* SrPtO₃ (P6₃22): PBEsol (remark: without LO-TO splitting) highest optical phonon frequency at Γ 624 cm^-1
* La₃Si₂C₂ (I4/mmm): SevenNet-l3i5 (machine-learned potential) (remark: without LO-TO splitting) highest optical phonon frequency at Γ 898 cm^-1
* Al₄NPAs₂ (P-4m2): PBEsol (remark: without LO-TO splitting) highest optical phonon frequency at Γ 501 cm^-1
* ZnAl₂SnO₆ (R3): MACE-MPA-0 (machine-learned potential) (remark: without LO-TO splitting) highest optical phonon frequency at Γ 663 cm^-1
* Fe₂Ir (C2/m): PET-OMat-S (machine-learned potential) (remark: without LO-TO splitting) highest optical phonon frequency at Γ 295 cm^-1
* C₅H₅N₃O (P-1): r2SCAN+D3(BJ) (remark: without LO-TO splitting) highest optical phonon frequency at Γ 3589 cm^-1
* C₂H₆Cl₅TaTe (Cmc2₁): MACE-MPA-0+D3(BJ) (machine-learned potential) (remark: without LO-TO splitting) highest optical phonon frequency at Γ 3147 cm^-1
* Gd₂CoAl₄Pb₂ (I4/mmm): MACE-MPA-0 (machine-learned potential) (remark: without LO-TO splitting) highest optical phonon frequency at Γ 387 cm^-1
* titanium disulfide, two-dimensional structure: PBEsol (remark: without LO-TO splitting) highest optical phonon frequency at Γ 389 cm^-1
* C10H24Cu2N4O8 (P-1), at 2 GPa: rVV10 (remark: not the ground state; doubtful; without LO-TO splitting) highest optical phonon frequency at Γ 3105 cm^-1
* In₂Al₁₀AsP₇Sb₄ (Cm): SevenNet-0 (machine-learned potential) (remark: without LO-TO splitting) highest optical phonon frequency at Γ 406 cm^-1
* ZrPd₂Cu (I4/mmm): PBEsol (remark: without LO-TO splitting) highest optical phonon frequency at Γ 203 cm^-1
* BaMgAl₃ (I-4m2): r2SCAN (remark: without LO-TO splitting) highest optical phonon frequency at Γ 309 cm^-1
* MnPd₂Ni (P4/mmm): PET-OMat-S (machine-learned potential) (remark: not the ground state; without LO-TO splitting) highest optical phonon frequency at Γ 227 cm^-1
* Ca₂LaTaO₆ (R-3): PBEsol (remark: without LO-TO splitting) highest optical phonon frequency at Γ 754 cm^-1
* Mg₂BeCd₃S₆ (P3m1): PBEsol (remark: without LO-TO splitting) highest optical phonon frequency at Γ 600 cm^-1